r2SCAN predicts that tetragonal Pd$_{8}$Pt (space group I4/mmm) has a volume of 15.0 A^3/atom.
r2SCAN predicts that orthorhombic CrMo$_{6}$Nb (space group Amm2) has a volume of 15.5 A^3/atom.
r²SCAN+rVV10 predicts that tetragonal Br$_{2}$RbTl (space group P4/mmm) has a volume of 32.1 A^3/atom.
r²SCAN+U+rVV10 gives triclinic Cr(NH$_{3}$)$_{2}$HP$_{2}$O$_{7}$·3H$_{2}$O (space group P-1) a volume of 8.7 A^3/atom.
r2SCAN predicts that tetragonal AlNb$_{2}$Ru$_{3}$ (space group P4/mmm) has a volume of 15.0 A^3/atom.
r2SCAN gives tetragonal Cu$_{2}$Pd$_{5}$Te (space group I4/mmm) a volume of 15.0 A^3/atom.
r²SCAN+U predicts that orthorhombic InNpO$_{4}$ (space group Cmmm) has a volume of 13.8 A^3/atom.
r2SCAN gives hexagonal NdNi5Sn (space group P63/mmc, hexagonal) a volume of 14.5 A^3/atom.